{"formula": "a-SiO2 (4.1 OH/nm²)", "case": "reaction CoCp(CO)2 → Co(C5H5)(CO)* + CO (CoCp(CO)2 = dicarbonyl(cyclopentadienyl)cobalt) at a full inhibitor layer of (dimethylamino)trimethylsilane (bound by SiMe3(NMe2) + H* → SiC3H9* + C2H7N; 2.8 per nm²), less one molecule per cell,, 10 Pa gas pressure, 1.45 nm² cell", "xc": "transition-state theory on rev-vdW-DF2//r²SCAN+rVV10", "remark": "not checked against measurements; no saddle was found; one patch of a glass that a learned potential made; the products lie above the transition state; the slab has a lower form; with estimated vibrations", "log10(r_net / s⁻¹) per site at 150 °C, competing reactions neglected": -19.4, "log10(r_net / s⁻¹) per site at 250 °C, competing reactions neglected": -15.7, "log10(r_net / s⁻¹) per site at 350 °C, competing reactions neglected": -13.1}
{"formula": "TiN(100) (clean surface)", "case": "reaction Ru(tmm)(CO)3 → Ru(tmm)(CO)2* + CO* (Ru(tmm)(CO)3 = tricarbonyl(trimethylenemethane)ruthenium) at a full inhibitor layer of 1,2-ethanedithiol (bound by ethanedithiol → C2H5S2* + ½ H2; 3.4 per nm²), 10 Pa gas pressure, 1.78 nm² cell", "xc": "transition-state theory on r²SCAN+rVV10", "remark": "not checked against measurements; an unconfirmed saddle; its electronic state is in doubt; the product can fall back, so it assumes a further step that takes 1 s; the reference layer relaxed to a lower form; with estimated vibrations", "log10(r_net / s⁻¹) per site at 150 °C, competing reactions neglected": -17.4, "log10(r_net / s⁻¹) per site at 250 °C, competing reactions neglected": -15.9, "log10(r_net / s⁻¹) per site at 350 °C, competing reactions neglected": -15.5}
{"formula": "a-Al2O3 (7.2 OH/nm²)", "case": "reaction GaCl3 → GaCl2* + Cl* at a full inhibitor layer of aniline (bound by aniline + OH* → C6H6N* + H2O; 4.5 per nm²), 10 Pa gas pressure, 1.11 nm² cell", "xc": "transition-state theory on r²SCAN+rVV10", "remark": "not checked against measurements; in the adsorbed product the ligand only bridges to the surface; one patch of a glass that a learned potential made; the product can fall back, so it assumes a further step that takes 1 s; the slab has a lower form; with estimated vibrations", "log10(r_net / s⁻¹) per site at 150 °C, competing reactions neglected": -14.6, "log10(r_net / s⁻¹) per site at 250 °C, competing reactions neglected": -14.4, "log10(r_net / s⁻¹) per site at 350 °C, competing reactions neglected": -14.3}
{"formula": "bare CoSi2(111) slab with a Si-Co-Si top trilayer", "case": "reaction aniline → C6H6N* + H* (by C-H scission), 10 Pa gas pressure, 1.10 nm² cell", "xc": "transition-state theory on optB88-vdW//r²SCAN+rVV10", "remark": "r2SCAN+rVV10 missed its lab check on sticking probabilities; assumes that the H is carried off", "log10(r_net / s⁻¹) per site at 150 °C, competing reactions neglected": -0.8, "log10(r_net / s⁻¹) per site at 250 °C, competing reactions neglected": -1.0, "log10(r_net / s⁻¹) per site at 350 °C, competing reactions neglected": -1.1, "log10(r_net / s⁻¹) per site at 450 °C, competing reactions neglected": -1.1}